Calculated properties

Task: estimate the r2SCAN result for Zr$_2$CO (No. 166).
Answer: volumetric mass density 6.90 g/cm3, energy relative to competing phases 27 meV/atom, cohesive energy 7.43 eV/atom and DOS at the Fermi level 0.26 per eV per atom

Task: estimate the r2SCAN+rVV10 result for Tl$_2$PbMo$_2$O$_8$ (No. 166).
Answer: volumetric mass density 6.99 g/cm3, energy relative to competing phases 27 meV/atom and cohesive energy 5.06 eV/atom

Q: What does r2SCAN give for CaNbN2 (I41/amd)?
A: The volumetric mass density is 5.55 g/cm3, the energy relative to competing phases is 184 meV/atom, the cohesive energy is 5.73 eV/atom and the DOS at the Fermi level is 0.36 per eV per atom.

Task: estimate the r2SCAN result for Sr$_2$Sn (No. 62).
Answer: volumetric mass density 4.25 g/cm3, energy relative to competing phases -65 meV/atom and cohesive energy 3.04 eV/atom
Experimentally, it has a density of 4.29 g/cm³ (NiSiTi type, X-ray diffraction).

Q: What does r2SCAN+rVV10 give for Sc$_2$Al (No. 194)?
A: The volumetric mass density is 3.06 g/cm3, the energy relative to competing phases is -20 meV/atom, the cohesive energy is 4.43 eV/atom and the DOS at the Fermi level is 0.90 per eV per atom.

Task: estimate the r2SCAN+rVV10 result for CoAl$_5$ (No. 140).
Answer: volumetric mass density 3.52 g/cm3, energy relative to competing phases 32 meV/atom, cohesive energy 4.17 eV/atom and DOS at the Fermi level 0.25 per eV per atom

Q: What does r2SCAN give for InWO$_2$ (No. 166)?
A: The volumetric mass density is 10.49 g/cm3, the energy relative to competing phases is 308 meV/atom, the cohesive energy is 5.28 eV/atom and the DOS at the Fermi level is 0.36 per eV per atom.

Task: estimate the r2SCAN+rVV10 result for CrSnSe$_3$ (No. 148).
Answer: volumetric mass density 5.67 g/cm3, energy relative to competing phases 108 meV/atom and cohesive energy 3.60 eV/atom

Task: estimate the r2SCAN+rVV10 result for Cu$_4$MnTe$_4$ (No. 121).
Answer: volumetric mass density 6.59 g/cm3, energy relative to competing phases 28 meV/atom, cohesive energy 3.50 eV/atom and DOS at the Fermi level 0.46 per eV per atom

Task: estimate the PBEsol result for Sn5Te7 (C2/m).
Answer: volumetric mass density 6.58 g/cm3, energy relative to competing phases 67 meV/atom and DOS at the Fermi level 0.44 per eV per atom

Q: What does r2SCAN give for BaSnTeO$_6$ (No. 149)?
A: The volumetric mass density is 5.56 g/cm3, the energy relative to competing phases is -33 meV/atom and the cohesive energy is 4.69 eV/atom.

Task: estimate the r2SCAN result for Ni$_{13}$Pt$_2$ (No. 2).
Answer: volumetric mass density 10.90 g/cm3, energy relative to competing phases 91 meV/atom, cohesive energy 4.75 eV/atom and DOS at the Fermi level 0.94 per eV per atom

Q: What does r2SCAN give for pyrochlore Y2Ge2O7 (Fd-3m)?
A: The volumetric mass density is 5.90 g/cm3, the energy relative to competing phases is -54 meV/atom and the cohesive energy is 6.09 eV/atom.

Q: What does r2SCAN+rVV10 give for GaTe (I4/mcm)?
A: The volumetric mass density is 5.92 g/cm3, the energy relative to competing phases is 185 meV/atom and the cohesive energy is 3.00 eV/atom.
Measurements on GaTe (monoclinic, C2/m) find a density of 5.44 g/cm³.

Task: estimate the r2SCAN result for HoTi$_2$Al$_4$ (No. 139).
Answer: volumetric mass density 4.79 g/cm3, energy relative to competing phases 27 meV/atom and DOS at the Fermi level 0.61 per eV per atom

Task: estimate the r2SCANh result for Sr16TiGe15O48 (Fm-3m) (no spin).
Answer: volumetric mass density 6.27 g/cm3

Q: What does r2SCANh give for TlAg$_{16}$Ga$_7$Al$_8$S$_{32}$ (No. 82)?
A: The volumetric mass density is 4.40 g/cm3 and the energy relative to competing phases is 4 meV/atom.

Task: estimate the r2SCAN result for Zr$_{40}$Si$_{10}$N$_{19}$Cl (No. 8) (NM calculation).
Answer: volumetric mass density 6.46 g/cm3, cohesive energy 6.62 eV/atom and DOS at the Fermi level 0.427 per eV per atom

Q: What does r2SCAN give for Pr$_5$Si$_4$ (No. 92)?
A: The volumetric mass density is 5.56 g/cm3, the energy relative to competing phases is -1 meV/atom and the DOS at the Fermi level is 0.69 per eV per atom.
Measurements on it find a density of 5.829 g/cm³ (X-ray).

Task: estimate the r2SCAN result for Pr$_2$H$_4$Te (No. 166).
Answer: volumetric mass density 6.12 g/cm3 and energy relative to competing phases 5 meV/atom

Task: estimate the r2SCAN result for Y$_2$CTe (No. 166).
Answer: volumetric mass density 5.88 g/cm3, energy relative to competing phases 6 meV/atom, cohesive energy 5.62 eV/atom and DOS at the Fermi level 0.08 per eV per atom

Task: estimate the r2SCAN+rVV10 result for monoclinic AgSbS$_2$ (No. 15).
Answer: volumetric mass density 5.25 g/cm3, energy relative to competing phases -4 meV/atom and cohesive energy 3.29 eV/atom
Experiment gives it a density of 5.25 g/cm³ (miargyrite, specific gravity of mineral).

Q: What does r2SCAN give for Ga4Al2O9 (C2/m)?
A: The volumetric mass density is 5.24 g/cm3, the energy relative to competing phases is 5 meV/atom and the cohesive energy is 5.40 eV/atom.

Q: What does r2SCAN give for FePS (No. 14)?
A: The volumetric mass density is 5.06 g/cm3, the energy relative to competing phases is 37 meV/atom and the cohesive energy is 4.13 eV/atom.
When it is measured, the density is 4.84 g/cm³ (arsenopyrite type, 298 K, X-ray density).

Task: estimate the r2SCAN result for Y$_2$NiZn (No. 11).
Answer: volumetric mass density 5.81 g/cm3, energy relative to competing phases 28 meV/atom, cohesive energy 3.94 eV/atom and DOS at the Fermi level 0.84 per eV per atom

Task: estimate the r2SCAN+U result for FeZrF$_6$ (No. 2).
Answer: volumetric mass density 3.49 g/cm3 and energy relative to competing phases 20 meV/atom

Q: What does r2SCAN give for SrIn$_2$O$_4$ (No. 182)?
A: The volumetric mass density is 5.01 g/cm3, the energy relative to competing phases is 372 meV/atom and the cohesive energy is 4.43 eV/atom.

Q: What does r2SCAN give for Cu$_2$Cr$_3$TaS$_8$ (No. 166)?
A: The volumetric mass density is 4.86 g/cm3, the energy relative to competing phases is -29 meV/atom and the cohesive energy is 4.51 eV/atom.

Task: estimate the r2SCAN+rVV10 result for Hg$_3$(BO$_3$)$_2$ (No. 167).
Answer: volumetric mass density 8.16 g/cm3, energy relative to competing phases -27 meV/atom and cohesive energy 4.32 eV/atom

Task: estimate the r2SCAN result for V$_2$TcRu (No. 225).
Answer: volumetric mass density 9.27 g/cm3, energy relative to competing phases 5 meV/atom, cohesive energy 5.86 eV/atom and DOS at the Fermi level 0.82 per eV per atom

Q: What does r2SCAN give for Fe$_7$Ga (No. 139)?
A: The volumetric mass density is 8.07 g/cm3, the energy relative to competing phases is 3 meV/atom, the cohesive energy is 4.50 eV/atom and the DOS at the Fermi level is 0.52 per eV per atom.

Q: What does r2SCAN+rVV10 give for SnTe (No. 62)?
A: The volumetric mass density is 6.31 g/cm3, the energy relative to competing phases is 14 meV/atom and the cohesive energy is 3.22 eV/atom.
Experiment gives SnTe (Fm-3m) a cohesive energy of 568 kJ/mol (heats of formation). Experiment gives SnTe (cubic, Fm-3m) a density of 6.45 g/cm³.